DFT results

crystal & symmetry & case & method & remark & result \\
\hline
MnAl3 & P4_2/mnm, no. 136 & -0.8% equibiaxial strain in (001) & PET-OMat-S (machine-learned potential) & - & strain energy 0.844 meV atom⁻¹; mean in-plane stress (negative in compression) -1.044 GPa \\
Mg2Ag3PdAl4 & P1, no. 1 & under uniaxial strain of +2.4% in the [100] direction & PET-MAD-S 1.6 (machine-learned potential) & doubtful & strain energy 3.045 meV atom⁻¹; uniaxial tensile stress (negative in compression) 2.321 GPa \\
In4N3P & Cm, no. 8 & +2.4% equibiaxial strain in (001) & DFT-r2SCAN & - & strain energy 10.84 meV atom⁻¹; mean in-plane stress (negative in compression) 4.177 GPa \\
Ta4VPd & Amm2, no. 38 & uniaxial ε_[100] = +3%, ε⊥ = 0 & DFT-r2SCAN & doubtful & strain energy 12.57 meV atom⁻¹ \\
V2WSiGe5 & P1 & -2.4% uniaxial strain along [010] & PET-MAD-S 1.6 (machine-learned potential) & - & strain energy 7.597 meV atom⁻¹; uniaxial tensile stress (negative in compression) -7.477 GPa \\
Cu3Ag3In2 & R-3m, no. 166 & (10-10) biaxial strain, ε∥ = +3%, ε⊥ = 0 & PET-OMat-S (machine-learned potential) & - & strain energy 17.05 meV atom⁻¹; mean in-plane stress (negative in compression) 4.927 GPa \\
Fe14CoNi & I4/mmm & -1% biaxial strain in the (001) plane & MEAM (force field) & - & strain energy 1.502 meV atom⁻¹; mean in-plane stress (negative in compression) -2.035 GPa \\
CoPt3Ni4 & Imm2 & +1% biaxial strain in the (100) plane & EAM (force field) & - & strain energy 1.048 meV atom⁻¹; mean in-plane stress (negative in compression) 1.346 GPa \\
ZrSe3 & P2_1/m, no. 11 & uniaxial ε_[001] = +1.6%, ε⊥ = 0 & rev-vdW-DF2 & - & strain energy 0.721 meV atom⁻¹; uniaxial tensile stress (negative in compression) 0.651 GPa \\
Pt3In2 & P6_3/mmc, no. 194 & uniaxial ε_[1-100] = -3%, ε⊥ = 0 & DFT-r2SCAN & - & strain energy 16.01 meV atom⁻¹; uniaxial tensile stress (negative in compression) -9.612 GPa \\
Sc5SiSeS3 & Cm, no. 8 & -2.4% equibiaxial strain in (010) & DFT-r2SCAN & doubtful & strain energy 17.08 meV atom⁻¹ \\
SO3 & P21/c & +1% biaxial strain in the (001) plane & PET-OMat-S+D3(BJ) (machine-learned potential) & - & strain energy 0.422 meV atom⁻¹; mean in-plane stress (negative in compression) 0.490 GPa \\